Simulation summary

[a photodiode's simulation (drift-diffusion, with HSE06's gap and AMSET on r²SCAN's bands)] yttrium scandate (#73): photodiode quantum efficiency (QE) at 193 nm = 100 %
[a photodiode's simulation (drift-diffusion, with HSE06's gap and AMSET on r²SCAN's bands)] YInO3 (P63cm): photodiode quantum efficiency (QE) at 193 nm = 100 %
[a photodiode's simulation (drift-diffusion, with HSE06's gap and AMSET on r²SCAN's bands)] yttrium borate (#63): photodiode quantum efficiency (QE) at 193 nm = 0.00 %
[a photodiode's simulation (drift-diffusion, with HSE06's gap and AMSET on r²SCAN's bands)] CaAl2Ge2O8 (#147): photodiode quantum efficiency (QE) at 193 nm = 97 %